Calculated properties

When trigonal Zn3CaSSe3 (space group P3m1) is calculated with HSE06 hybrid DFT, the calculated band gap is 2.5 eV.
When cubic ZrMg6O8 (space group Fm-3m) is calculated with HSE06 hybrid DFT, the calculated band gap is 6.2 eV.
When orthorhombic ordered Hg0.75Zn0.25S (space group Amm2) (at 2 GPa) is calculated with HISS, the calculated band gap is 1.4 eV.
When orthorhombic Zn4SnS5 (space group Imm2) (on the lattice of SnZn4Se5) is calculated with HSE06 hybrid DFT (remark: doubtful: the cells may differ in a second way, such as a distortion that only some of them made, so their differences needn't come from the stated change), the calculated band gap is 2.3 eV.